r2SCAN+rVV10 run on antipolar orthorhombic (Pbca) HfO2 with Gd on 6.25% of the cation sites and compensating vacancies on 1.56% of the O sites, clamped to the polar phase's (001) plane at +3% biaxial strain, in its own lowest orientation, one quasi-random Hf30Gd2O63 cell finished: Q_Bader(Gd), mean = 2.22 e, Q_Bader(Hf), mean = 2.73 e, Q_Bader(O), mean = -1.37 e
r2SCAN+rVV10 run on monoclinic (P21/c) Hf0.5Zr0.5O2 where Gd occupies 12.5% of the cation sites and F occupies 6.25% of the anion sites, stress-free, one quasi-random Hf14Zr14Gd4O60F4 cell finished: Q_Bader(Gd), mean = 2.21 e, Q_Bader(Hf), mean = 2.72 e, Q_Bader(Zr), mean = 2.68 e, Q_Bader(O), mean = -1.36 e, Q_Bader(F), mean = -0.81 e